Computed values

According to PBEsol ΔSCF on HSE06 geometries, a Si atom (bonded to 1 O at 1.68 Å and 3 Si at 2.34 to 2.35 Å; 2.0 Å from the defect's centre; 0.7 Å into the Si from the interface) at a regular Si-Si bond with added H (charge +1; 0.1 Å into the Si from the interface) in a stack of Si(001) with an overlayer of SiO2 (remark: atoms' shifts narrowly missed their lab check; one small model of the interface; the passivant doesn't stay bonded at the defect; the named bond stays whole, and another breaks; the frozen core made Si's shifts 12% too large in test molecules) has a core-level Si 2p binding-energy shift (relative to the mean line inside the Si without the defect) of 1.27 eV, an initial-state part of the Si 2p shift (relative to the mean line inside the Si without the defect) of 0.89 eV and a final-state (screening) part of the Si 2p shift (relative to the mean line inside the Si without the defect) of 0.38 eV.
According to r2SCAN ΔSCF on HSE06 geometries, a Si atom (bonded to 3 O at 1.61 to 1.63 Å and 1 Si at 2.38 Å; 1.3 Å from the defect's centre; 2.3 Å into the amorphous SiO2 from the SiO2/HfO2 interface nearest the channel's upper face) at an O vacancy (charge 0; 2.1 Å into the amorphous SiO2 from the SiO2/HfO2 interface nearest the channel's upper face) in a stack of HfO2/SiO2 bilayer on (001) silicon (remark: atoms' shifts narrowly missed their lab check; one small model of the interface; the frozen core made Si's shifts 12% too large in test molecules; includes this model's interface dipole) has a core-level Si 2p binding-energy shift (relative to the mean line inside the Si without the defect) of 3.04 eV.
At the PBEsol ΔSCF on HSE06 geometries level, a Si atom (bonded to 1 F at 1.57 Å and 3 O at 1.61 to 1.64 Å; bonded to the added F; 5.8 Å into the amorphous SiO2 from the other interface) at an O vacancy with added 2 F (charge 0; 5.3 Å into the amorphous SiO2 from the interface) in a stack of amorphous SiO2 on amorphous InGaZnO4 (model 2) (remark: atoms' shifts narrowly missed their lab check; one small model of the interface; the frozen core made Si's shifts 12% too large in test molecules) shows a core-level Si 2p binding-energy shift (relative to the same atom without the defect) of 0.18 eV, an initial-state part of the Si 2p shift (relative to the same atom without the defect) of -0.03 eV and a final-state (screening) part of the Si 2p shift (relative to the same atom without the defect) of 0.21 eV.
At the r2SCAN ΔSCF on HSE06 geometries level, a Si atom (bonded to 4 N at 1.72 Å; 2.3 Å from the defect's centre; 1.0 Å into the amorphous Si3N4 from the interface) at interstitial H (charge 0; spin moment 1 μB; 0.3 Å into the Si from the interface) in a stack of Si(001) with an overlayer of Si3N4 (remark: atoms' shifts narrowly missed their lab check; one small model of the interface; the mean of any spin-split line; the H stays a proton, with its electrons on the stack's own atoms; the frozen core made Si's shifts 12% too large in test molecules; includes this model's interface dipole) shows a core-level Si 2p binding-energy shift (relative to the mean line inside the Si without the defect) of 2.09 eV.
At the PBEsol ΔSCF on HSE06 geometries level, a Si atom (bonded to 4 Si at 2.35 to 2.42 Å; 1.3 Å from the defect's centre; 0.5 Å into the Si0.75Ge0.25 from the interface) at an O vacancy (charge 0; 0.6 Å into the amorphous SiO2 from the interface) in a stack of SiO2 on Si0.75Ge0.25(110) biaxially strained to the Si lattice constant (remark: atoms' shifts narrowly missed their lab check; one small model of the interface; the frozen core made Si's shifts 12% too large in test molecules) shows a core-level Si 2p binding-energy shift (relative to the same atom without the defect) of -0.57 eV, an initial-state part of the Si 2p shift (relative to the same atom without the defect) of -0.34 eV and a final-state (screening) part of the Si 2p shift (relative to the same atom without the defect) of -0.23 eV.
At the r2SCAN ΔSCF on HSE06 geometries level, a Si atom (bonded to 3 O at 1.63 to 1.68 Å and 1 Si at 2.58 Å; 1.4 Å from the defect's centre; 2.0 Å into the amorphous SiO2 from the interface) at an O vacancy (charge 0; 3.1 Å into the amorphous SiO2 from the interface) in a stack of amorphous Hf0.5Zr0.5O2 on amorphous SiO2 (remark: atoms' shifts narrowly missed their lab check; one small model of the interface; the frozen core made Si's shifts 12% too large in test molecules) shows a core-level Si 2p binding-energy shift (relative to the mean line inside the amorphous SiO2 without the defect) of -0.47 eV.
At the PBEsol ΔSCF on HSE06 geometries level, a Si atom (bonded to 2 N at 1.84 to 1.85 Å and 2 Si at 2.35 to 2.54 Å; 1.5 Å from the defect's centre; 1.4 Å into the amorphous Si4O5N2 from the interface) at an N vacancy (charge +1; 1.6 Å into the amorphous Si4O5N2 from the interface) in a stack of Si4O5N2 on Si(001) (remark: atoms' shifts narrowly missed their lab check; one small model of the interface; the frozen core made Si's shifts 12% too large in test molecules; includes this model's interface dipole) shows a core-level Si 2p binding-energy shift (relative to the mean line inside the Si without the defect) of 2.31 eV, an initial-state part of the Si 2p shift (relative to the mean line inside the Si without the defect) of 1.75 eV and a final-state (screening) part of the Si 2p shift (relative to the mean line inside the Si without the defect) of 0.56 eV.
At the HSE06 ΔSCF on r2SCAN geometries level, a bismuth dopant on a hafnium site in zircon-type HfSiO4 (charge +1, atom: Si with 4 O at 1.61 to 1.64 Å, 3.0 Å from the defect) (remark: such values missed their lab check; the frozen core may make Si's shifts 10 to 20% too large) shows a core-level Si 2p binding-energy shift (relative to the perfect crystal) of 0.47 eV.
According to PBEsol ΔSCF on r2SCAN geometries, platinum at a substitutional site complexed with antimony at a substitutional site in diamond cubic Si in Fd-3m (charge +1, atom: Si with 1 Pt at 2.34 Å and 3 Si at 2.35 to 2.38 Å, 2.3 Å from the defect) (remark: such values missed their lab check; one k-point can split like atoms by about 0.3 eV; the frozen core may make Si's shifts 10 to 20% too large; less sure, as charge may have moved towards the hole) has a core-level Si 2p binding-energy shift (relative to the perfect crystal) of 0.39 eV.
At the PBEsol ΔSCF on HSE06 geometries level, a Si atom (bonded to 3 C at 1.84 to 1.87 Å and 1 O at 1.85 Å; bonded to the added O; 3.3 Å into the 4H-SiC from the interface at the Si face (0001) of 4H-SiC) at a regular C-C bond with added O (charge +2; 0.9 Å into the 4H-SiC from the interface at the Si face (0001) of 4H-SiC) in a stack of SiO2 on the {0001} faces of 4H-SiC (structural model 4) (remark: atoms' shifts narrowly missed their lab check; one small model of the interface; atoms move off their sites; the passivant doesn't stay bonded at the defect; a bond of the stack has broken; the named bond stays whole, and another breaks; the frozen core made Si's shifts 12% too large in test molecules) shows a core-level Si 2p binding-energy shift (relative to the same atom without the defect) of 1.78 eV, an initial-state part of the Si 2p shift (relative to the same atom without the defect) of 1.73 eV and a final-state (screening) part of the Si 2p shift (relative to the same atom without the defect) of 0.05 eV.
At the HSE06 ΔSCF level, a Si atom (bonded to 4 O at 1.61 to 1.63 Å; 2.9 Å from the defect's centre; 5.3 Å into the amorphous SiO2 from the interface at the N face (000-1) of GaN) at an O vacancy (charge +2; 2.7 Å into the amorphous SiO2 from the interface at the N face (000-1) of GaN) in a stack of SiO2 on the polar faces of GaN (remark: atoms' shifts narrowly missed their lab check; one small model of the interface; the frozen core made Si's shifts 12% too large in test molecules) shows a core-level Si 2p binding-energy shift (relative to the same atom without the defect) of 0.74 eV.
According to HSE06 ΔSCF, a Si atom (bonded to 1 H at 1.45 Å and 3 O at 1.59 to 1.69 Å; bonded to the added H; 2.3 Å into the amorphous SiO2 from the SiO2/Hf0.5Zr0.5O2 interface nearest the channel's lower face) at interstitial H (charge -1; 2.5 Å into the amorphous SiO2 from the SiO2/Hf0.5Zr0.5O2 interface nearest the channel's lower face) in a stack of Hf0.5Zr0.5O2/SiO2 bilayer on (001) silicon (remark: atoms' shifts narrowly missed their lab check; one small model of the interface; atoms move off their sites; the frozen core made Si's shifts 12% too large in test molecules) has a core-level Si 2p binding-energy shift (relative to the same atom without the defect) of -1.22 eV.
According to HSE06 ΔSCF on r2SCAN geometries, interstitial Ni in 4H-SiC in P63mc (4H polytype, charge 0, atom: Si with 4 C at 1.86 to 1.97 Å and 1 Ni at 2.26 Å, 2.3 Å from the defect) (remark: such values missed their lab check; the frozen core may make Si's shifts 10 to 20% too large) has a core-level Si 2p binding-energy shift (relative to the same site in the perfect crystal) of 0.12 eV and a core-level Si 2p binding-energy shift (relative to the mean over Si's sites in the perfect crystal) of 0.10 eV.
According to PBEsol ΔSCF on HSE06 geometries, a Si atom (bonded to 2 O at 1.62 to 1.63 Å, 1 N at 1.72 Å and 1 Si at 2.43 Å; 1.2 Å from the defect's centre; 0.2 Å into the amorphous Si3N4 from the interface) at an O vacancy (charge 0; 0.3 Å into the amorphous Si3N4 from the interface) in a stack of SiO2 on Si3N4 (remark: atoms' shifts narrowly missed their lab check; one small model of the interface; the frozen core made Si's shifts 12% too large in test molecules) has a core-level Si 2p binding-energy shift (relative to the mean line inside the amorphous Si3N4 without the defect) of 0.14 eV, an initial-state part of the Si 2p shift (relative to the mean line inside the amorphous Si3N4 without the defect) of 0.06 eV and a final-state (screening) part of the Si 2p shift (relative to the mean line inside the amorphous Si3N4 without the defect) of 0.08 eV.